DFT results

## reaction Ir(Me-amd)(CO)2* → Ir(CO)2* + Me-amd* on Ir(111) precovered with 7.4 O per nm², 1.61 nm² cell, Me-amd: N,N'-dimethylacetamidinate
RPBE//rev-vdW-DF2 results
remark: DFT didn't follow the whole path; the reactant is unbound in this method, so this means little
intrinsic activation energy of the surface step, from the adsorbed reactant: 0.62 eV

## the reaction SiH3Cl* → SiH3* + Cl* on Si-terminated TaSi2(10-12) precovered with 3.9 N(CH3)2 per nm², 1.53 nm² cell
RPBE//rev-vdW-DF2 results
remark: a pose with a barely broken bond is lower; an adsorbed state may be short-lived; the layer rearranges into a higher form than its reference, and a lower one may exist; the reactant is unbound in this method, so this means little
intrinsic activation energy of the surface step, from the adsorbed reactant: 2.00 eV

## SiH$_{3}$CH$_{3}$_ads → CH$_{3}$_ads + SiH$_{3}$_ads on the Ni/Si-terminated (111) face of NiSi (areal density of preadsorbed Si = 2.6 nm⁻²), 1.16 nm² cell
optB88-vdW//rev-vdW-DF2 results
remark: the same calculation in rev-vdW-DF2 missed its lab check on clean surfaces' barriers
intrinsic activation energy of the surface step, from the adsorbed reactant: 1.56 eV
reverse barrier height, E$_{b}$,rev, from products at infinite separation on the surface: 2.30 eV
apparent activation barrier, referenced to the gas-phase reactant: 1.17 eV

## Co(CO)$_{4}$* → Co(CO)$_{3}$* + CO* on the (110) face of CoAl, Al/Co-terminated, with 3.3 C$_{2}$H$_{5}$ nm⁻² preadsorbed, 0.91 nm² cell
optB88-vdW//rev-vdW-DF2 results
remark: the same calculation in rev-vdW-DF2 missed its lab check on clean surfaces' barriers; it may split as it lands; the barrier may be too high, as the path starts above the reactants' lowest state
intrinsic activation energy of the surface step, from the adsorbed reactant: 0.83 eV

## dissociation of adsorbed CH$_{2}$CHCH$_{2}$ into adsorbed CH$_{2}$CHCH and H on Rh(100)
rev-vdW-DF2 results
remark: this method missed its lab check
intrinsic activation energy of the surface step, from the adsorbed reactant: 0.35 eV

## the reaction SiH2I2* → SiH2I* + I* on Si-terminated Mo3Si(110) precovered with 8.9 Si per nm², 1.35 nm² cell
r2SCAN+rVV10//rev-vdW-DF2 results
remark: the same calculation in rev-vdW-DF2 missed its lab check on clean surfaces' barriers; DFT didn't follow the whole path
intrinsic activation energy of the surface step, from the adsorbed reactant: 0.32 eV
reverse barrier height, E$_{b}$,rev, from products at infinite separation on the surface: 1.54 eV
apparent activation barrier, referenced to the gas-phase reactant: -0.33 eV

## reaction H2* → 2 H* on Al-terminated RuAl(100) precovered with 3.7 N(CH3)2 per nm², 1.07 nm² cell
rev-vdW-DF2 results
remark: this method missed its lab check on clean surfaces' barriers; the layer rearranges into a lower form than its reference; the layer has a lower arrangement that the search missed; counts from the reactant's rearranged layer
intrinsic activation energy of the surface step, from the adsorbed reactant: 0.92 eV

## I atom transfer from adsorbed AlI$_{4}$ to the Al-terminated Al$_{3}$Ti(110) surface, leaving AlI$_{3}$*
rev-vdW-DF2 results
remark: this method missed its lab check; a pose with a barely broken bond is lower
intrinsic activation energy of the surface step, from the adsorbed reactant: 0.50 eV

## CH$_{3}$OH* dissociation to CH$_{3}$O* + H* on (CH$_{3}$)$_{3}$CN/Mo(321) with 3.0 (CH$_{3}$)$_{3}$CN species/nm², 1.67 nm² cell
rev-vdW-DF2 results
remark: this method missed its lab check on clean surfaces' barriers; the layer has a lower arrangement that the search missed; the search may have missed a lower arrangement of the layer
intrinsic activation energy of the surface step, from the adsorbed reactant: 0.34 eV
reverse barrier height, E$_{b}$,rev, from products at infinite separation on the surface: 2.13 eV

## reaction WH2Cp2* → WHCp2* + H* on W(110)
rev-vdW-DF2 results
remark: this method missed its lab check; an adsorbate's ring lies on the surface, and has nearly left its metal; it probably has a faster way to split
intrinsic activation energy of the surface step, from the adsorbed reactant: 0.25 eV

## reaction Ta((CH3)3CN)(HN(CH3)2)(NH2)* → Ta((CH3)3CN)(NH2)* + HN(CH3)2* on N-terminated ε-TaN(10-11)
rev-vdW-DF2 results
remark: this method missed its lab check; the saddle is mainly another motion than the bond's breaking
intrinsic activation energy of the surface step, from the adsorbed reactant: 1.38 eV

## dissociation of adsorbed Ti(CH$_{3}$)Cl$_{3}$ into adsorbed Ti(CH$_{2}$)Cl$_{3}$ and H on the Si/Ti-terminated Ti$_{5}$Si$_{3}$(0001) surface
rev-vdW-DF2 results
remark: this method missed its lab check; the program warned about an electronic state; it probably has a faster way to split
intrinsic activation energy of the surface step, from the adsorbed reactant: 0.40 eV
apparent activation barrier, referenced to the gas-phase reactant: -2.47 eV